DFT results

[SevenNet-0 (machine-learned potential)] Ti3NbN4 [Pmm2]: cell volume per atom = 10 Å^3/atom
[r²SCAN+D4] Mg2CdZn3Te6 [P3m1]: cell volume per atom = 31 Å^3/atom
[PBEsol] SnPb3Cl8 [Cm]: cell volume per atom = 29 Å^3/atom
[B3LYP] Ca2LaTaO6 [R-3]: cell volume per atom = 15 Å^3/atom